First-principles data

Formula	System	Method	Remark	Areal density of Ti(film)–Ti(electrode) contacts [per nm²]	Shortest contact length between film Ti and electrode Ti atoms [Å]	Ti–Ti distance averaged over contacts spanning the film–electrode interface [Å]
shorted capacitor of tetragonal (P4mm) BaTiO3 (001) on SrO-ended SrRuO3(001) and under TiN(001)	17 cation planes thick, ending in TiO2, cubic perovskite SrRuO3 and rock-salt TiN strained to fit the film, abrupt single-domain model, polarized away from the top interface, at the interface that the polarization points away from	r2SCAN+rVV10	not checked against measurements; the top electrode is strained by up to 6.1%	25.4	2.91	2.95